Relaxed structures from a DFT study of P on O's site in In2O3 (Ia-3)

They can include metastable forms, forms that only their symmetry keeps from distorting, and reference structures, such as a clean host or a free molecule. Many lattices were held, and may come from another functional. Learned potentials proposed many of the starting structures, and made any amorphous part.

A supercell with the defect (64 In, 95 O and 1 P atoms, charge +2, net moment 1 μB), relaxed in HSE06:
160
Lattice="0 -10.157 -10.157 0 -10.157 10.157 -10.157 0 10.157" pbc="T T T"
In -2.287 -9.975 -7.502
O -1.025 -11.551 -6.627
O -1.407 -8.781 -6.008
In -2.55 -12.351 -5.1
O -1.412 -13.875 -4.136
O -3.656 -8.811 -4.115
O -4.103 -11.58 -3.737
O -1.34 -11.123 -3.74
O -0.949 -6.518 -3.748
In -2.883 -10.163 -2.553
In -2.157 -5.132 -2.592
In -2.207 -15.196 -2.545
In -5.085 -12.688 -2.198
O -3.742 -14.242 -1.419
O -0.975 -13.769 -1.355
O -6.443 -11.13 -1.422
O -1.332 -9.218 -1.436
O -0.893 -3.813 -1.361
O -4.109 -8.742 -1.343
O -1.419 -16.514 -0.976
O -3.67 -11.488 -0.972
O -1.426 -6.446 -0.958
In -5.077 -15.201 0
In -0.001 -15.196 -0.005
In -2.539 -13.014 0
In -7.643 -12.359 -0.021
In -5.101 -10.164 -0.005
In -2.541 -7.995 0
In -5.161 -5.148 0.016
In -2.51 -3.504 0.056
O -3.657 -16.529 0.983
O -1.407 -11.488 0.971
O -6.532 -8.839 0.972
O -3.652 -6.442 0.961
O -0.973 -8.743 1.343
O -0.99 -18.858 1.364
O -1.339 -14.241 1.42
O -4.108 -13.775 1.351
O -6.124 -11.584 1.353
O -8.954 -11.156 1.406
O -3.753 -9.215 1.43
O -6.444 -6.094 1.449
O -4.172 -3.817 1.384
O -1.236 -4.23 1.547
In -5.089 -7.658 2.204
In -2.874 -15.2 2.545
In -7.306 -10.171 2.536
In -2.2 -10.164 2.551
In -2.916 -5.16 2.622
In -5.088 -12.69 2.889
In -10.15 -7.576 2.888
In 0 -7.641 2.888
In -5.079 -2.539 2.868
O -8.833 -9.192 3.629
O -6.422 -4.1 3.648
O -4.095 -16.642 3.744
O -1.346 -16.187 3.668
O -6.412 -14.273 3.662
O -0.979 -11.582 3.74
O -3.747 -11.125 3.706
O -6.077 -8.755 3.738
O -1.34 -6.077 3.682
O -3.751 -0.948 3.672
O -9.151 -13.849 3.785
O -4.139 -6.53 3.754
O -3.66 -13.878 4.129
O -6.511 -11.508 4.117
O -1.427 -8.824 4.121
O -8.734 -6.42 4.107
O -3.665 -3.727 4.099
In -10.139 -10.161 5.048
In -2.546 -17.41 5.092
In -10.15 -15.255 5.101
In -5.072 -15.245 5.073
In -7.604 -13.055 5.091
In -2.537 -12.345 5.096
In -5.107 -10.163 5.088
In -7.623 -7.961 5.073
In -2.536 -7.265 5.081
In -5.097 -5.065 5.079
In -7.619 -2.88 5.074
In -5.096 -0.002 5.094
O -8.74 -11.507 6.022
O -3.696 -8.777 6.003
O -6.512 -6.414 6.04
O -6.491 -16.584 6.05
O -1.417 -13.882 6.062
O -6.052 -13.831 6.406
O -9.178 -8.753 6.402
O -0.984 -6.478 6.423
O -6.054 -3.646 6.416
O -6.42 -19.347 6.501
O -3.736 -16.207 6.511
O -8.811 -14.269 6.511
O -4.081 -11.539 6.543
O -1.339 -11.112 6.506
O -6.422 -9.186 6.51
O -3.736 -6.024 6.488
O -8.816 -4.103 6.501
In -5.077 -17.787 7.275
In -10.151 -12.687 7.261
In 0 -12.702 7.281
In -5.099 -7.571 7.256
In -2.831 -9.99 7.505
In -7.284 -15.258 7.606
In -7.949 -10.167 7.603
In -7.273 -5.068 7.609
In -10.132 -17.707 7.93
In -5.122 -12.739 7.919
In -10.155 -7.658 7.946
O -8.812 -16.188 8.745
O -3.77 -14.269 8.684
O -6.322 -11.135 8.729
O -1.335 -9.058 8.685
O -8.794 -6.097 8.704
O -6.071 -16.677 8.812
O -9.128 -11.582 8.797
O -4.116 -8.667 8.792
O -6.046 -6.476 8.815
O -9.216 -1.402 8.817
O -8.707 -18.941 9.156
O -6.495 -13.899 9.177
O -8.714 -8.837 9.173
O -6.518 -3.729 9.179
O -3.391 -11.152 9.345
In -10.096 -20.173 10.117
In -5.172 -10.004 10.141
In -2.545 -7.873 10.141
In -7.604 -7.274 10.131
In -7.633 -17.427 10.176
In -7.593 -12.353 10.169
In -10.139 -10.163 10.159
In -10.06 -5.173 10.153
P -2.211 -11.326 10.434
O -8.717 -13.886 11.128
O -8.706 -3.765 11.148
O -6.544 -8.78 11.159
O -9.199 -16.639 11.492
O -5.993 -11.547 11.47
O -9.144 -6.543 11.511
O -8.788 -11.132 11.573
O -3.775 -9.1 11.571
O -6.409 -6.034 11.567
In -10.153 -12.688 12.354
In -5.102 -7.559 12.378
In -10.062 -2.644 12.426
In -7.967 -15.227 12.7
In -7.272 -10.159 12.712
In -7.926 -5.124 12.724
O -8.813 -9.195 13.817
O -9.185 -13.808 13.892
O -6.048 -8.727 13.895
O -6.498 -11.503 14.251
O -8.738 -6.434 14.271
In -10.146 -15.224 15.232
In -10.147 -10.162 15.228
In -7.615 -7.967 15.237
O -8.738 -11.504 16.208
O -9.182 -8.727 16.575
In -7.96 -10.161 17.75
